First-principles data

Crystal	Symmetry	Case	Functional	Remark	Result
gaseous Zn(EtCp)	-	name: (ethylcyclopentadienyl)zinc	G0W0@ωB97X-D3(BJ)//ωB97X-D3(BJ)	not checked against measurements	BE of occupied level 7 (levels counted from the highest, degeneracies grouped) 13.4 eV; BE of occupied level 8 (levels counted from the highest, degeneracies grouped) 13.6 eV; BE of occupied level 9 (levels counted from the highest, degeneracies grouped) 13.9 eV; BE of occupied level 10 (levels counted from the highest, degeneracies grouped) 14.5 eV; BE of occupied level 11 (levels counted from the highest, degeneracies grouped) 15.4 eV; BE of occupied level 12 (levels counted from the highest, degeneracies grouped) 16.2 eV
adsorbate-free Ru(0001)	-	band of the antisymmetric C-H stretch of CH3 bonded to N (the 2nd highest in wavenumber of 3 such; 7 modes per cell) at the reacting site after the step Ta(NMe2)5 → Ta(NMe2)4* + NMe2*, 1.0 nm² supercell	PBEsol	another conformer than in r2SCAN+rVV10; the product may have lower forms	avg. bond length (stretching bonds) 1.111 Å
hydroxylated (001) face of monoclinic-phase ZrO2 bearing 7.5 bridging OH groups per square nanometer	-	Al atom (in AlCl2; bonded to 2 Cl, and to 3 O of the surface) of the adsorbed product of the step O-H* + AlCl3 → O-AlCl2* + HCl, 0.93 nm⁻² coverage	r²SCAN ΔSCF on r²SCAN+rVV10 geometries	its lab check passed, but had no case like this; its calibration, in a metal, may not carry over; the product may have lower forms	Al 2p3/2 binding energy (referenced to the vacuum level of the adsorbate-free surface, calibrated to one measured line) 79.18 eV
Nb4N3	I4/mmm	vacancy-assisted vanadium migration, replacing niobium, with a niobium-site vacancy as its partner	PBEsol on r²SCAN geometries	not checked against measurements; activation energies built on it missed their lab check	activation energy for migration within the (001) plane 3.17 eV; upper bound on the migration barrier for three-dimensional diffusion 4.15 eV; highest transition-state energy among the impurity hops, referenced to the ground-state impurity–vacancy complex 3.13 eV
a rearranged form of amorphous SiO2 with OH, after adsorbing 1.4 HF per nm²	-	1.45 nm² cell	RPBE//r²SCAN+rVV10	a rebuilt layer, which a real surface needn't reach; one patch of a glass that a learned potential made	change in the vacuum level from the unmodified surface, with potentials aligned deep in the slab 0.73 eV
gallium zinc oxide (amorphous, 5 Ga per 1 Zn)	-	O atom (bonded to 2 Ga and 1 Zn; 3.01 Å from the defect) at an O vacancy holding one H (charge +1; as H on metal; the missing O was bonded to 3 Ga; nearest metals Ga at 1.7 Å, Ga at 2.3 Å, Ga at 2.5 Å, Ga at 2.9 Å and Ga at 3.3 Å)	HSE06 on r²SCAN geometries	such values missed their lab check; a learned potential made the glass	¹⁷O C_Q 5.61 MHz
CO2 adsorbed at the a-HfO2 surface with an F density of 6.7 per nm²	-	intact molecule, surface coverage 0.84 nm^-2	ωB97M-V//r²SCAN+rVV10	not checked against measurements; one small patch, and a learned potential made the glass; the surface is metastable, as it has a lower form; a bond of the surface opens	adsorption energy (negative if bound) -0.59 eV
Mo3Si	Pm-3n	Cr3Si prototype, [100] tensile loading, all other stresses zero	r2SCAN	-	E (small strain) 426 GPa